Crystal & Space group & Case & Method & Remark & Result \\
\hline
Y2CuAs2 & - & (11-20) film, about 8 Å thick (on the ordered crystal's own axes), with Li for the outermost Cu & DFT-LDA & - & density of electronic states g(E) within roughly 0.2 eV on either side of the Fermi level 0.488 states/eV per atom \\
ZnAlSbTe & R3m, #160 & - & WC & doubtful: it includes the strain energy of another functional's geometry & formation energy -0.27 eV per atom \\
MoP$_2$ & Cmc2$_1$, #36 & Zr on the Mo site, 1 in 12 & GGA-PBEsol & - & density of electronic states g(E) within roughly 0.4 eV on either side of the Fermi level 0.219 states/eV per atom \\
(010) BaCu$_2$Sb$_2$Se$_6$ surface & P-1, #2 & 6.8 Å film & GGA-PBEsol & - & surface formation energy 0.10 J/m^2 \\
(10-10) YPt$_2$Sn surface & P6$_3$/mmc, #194 & 11.7 Å film & SOGGA & doubtful: it includes the strain energy of another functional's geometry & surface formation energy 1.87 J/m^2 \\
(110) Ge$_2$C surface & I4$_1$/amd, #141 & 11.0 Å film & HSE & - & workfunction 5.16 eV \\
Ti$_4$MoAl$_3$ & P4/mmm, #123 & neutral Al on the Mo site, 32-atom cell & r²SCAN & doubtful: a label or description may not fit the structure that was computed & mean outward relaxation of the nearest neighbours around the defect 0.002 Å \\
Ti2WRh & P4/mmm & (110) surface, 8.7 Å film & GGA-PBEsol & - & computed band gap E$_g$ 0.00 eV \\